Simulation summary

- Cs3Cu2O4 (Cmcm): r2SCAN m$_{e}$* along c 1.6 mₑ, electron effective mass along a 12 mₑ, m$_{e}$*[010] 40 mₑ